{"formula": "adsorbed hydrogen atom on a ruthenium (101̄5) surface already carrying 2.4 cyclopentadienyl ligands per square nanometer", "case": "1.69 nm² cell", "xc": "optB88-vdW//rev-vdW-DF2", "remark": "the same calculation in rev-vdW-DF2 missed its lab check on clean surfaces; the search may have missed a lower arrangement of the layer; the clean surface's cell may differ in width", "change in adsorption energy from the clean surface (positive if weaker) [eV]": 0.06}